Calculated properties

[GGA-PBEsol] Ge₂SnSiC₆ (Cm): electronic density of states near the Fermi level (within about 0.4 eV) = 0.192 states/eV per atom
[GFN1-xTB (tight binding)] Si₇C₅ (Pm): electronic density of states near the Fermi level (within about 0.4 eV) = 0.171 states/eV per atom
[r²SCAN] L12 SnNi₃, Ir_Ni, doped with 4.17% iridium: electronic density of states near the Fermi level (within about 0.4 eV) = 0.803 states/eV per atom
[revTPSS] germanium telluride (Fmmm): electronic density of states near the Fermi level (within about 0.4 eV) = 0.277 states/eV per atom
[r²SCAN] La₈Sb₅S₃ (R3̄m): electronic density of states near the Fermi level (within about 0.4 eV) = 0.383 states/eV per atom, G_VRH = 35.94 GPa, Hill Young's modulus EH = 90.53 GPa, elastic constant C11 = 107.7 GPa, elastic constant C12 = 34.03 GPa, elastic constant C13 = 47.11 GPa
[r²SCAN+SOC] HgCs₂F₅ (P4/mmm), V_F⁰ (5-fold site), cell size N_atoms = 32: electronic density of states near the Fermi level (within about 0.4 eV) = 0.393 states/eV per atom
[HSE] RuCo₃Zr₄Si₄ (P1̄): electronic density of states near the Fermi level (within about 0.4 eV) = 0.366 states/eV per atom
[r²SCAN] Sc₃N₂ (R3̄m), S_N, on 1 of 14 sublattice sites: electronic density of states near the Fermi level (within about 0.4 eV) = 0.575 states/eV per atom
[vdW-DF-C09] Ga₃Ir₂Sc₃ (P31m): electronic density of states near the Fermi level (within about 0.4 eV) = 0.608 states/eV per atom
[r²SCAN+SOC] Re₃P₄ (P1̄), W_Re (11-fold site), on 1 of 15 sublattice sites: electronic density of states near the Fermi level (within about 0.4 eV) = 0.385 states/eV per atom
[GGA-PBEsol] RhHfAs (Pnma), P_As, on 1 of 8 sublattice sites (remark: doubtful): electronic density of states near the Fermi level (within about 0.4 eV) = 0.256 states/eV per atom
[rVV10] MoW₂NbS₈ (Pm): electronic density of states near the Fermi level (within about 0.4 eV) = 0.309 states/eV per atom, G_VRH = 35.88 GPa, Hill Young's modulus EH = 89.35 GPa, Poisson's ratio (Hill) = 0.245
[vdW-DF-cx] Ga₂Mn₂Ge (P3̄m1): electronic density of states near the Fermi level (within about 0.4 eV) = 0.660 states/eV per atom, spin polarization ratio near the Fermi energy = 1.14 %, maximum local spin moment = 2.186 μB
[N12-SX] BiPtHf₆ (Pm3̄): electronic density of states near the Fermi level (within about 0.4 eV) = 0.589 states/eV per atom
[r²SCAN] AgLaCaSi₃ (Fmmm), As_Si (site 1 of 2), on 1 of 12 sublattice sites: electronic density of states near the Fermi level (within about 0.4 eV) = 0.360 states/eV per atom
[r²SCAN] Ti3Pt (Pm-3n), Ca substituting for Ti, 1 in 24: electronic density of states near the Fermi level (within about 0.4 eV) = 1.207 states/eV per atom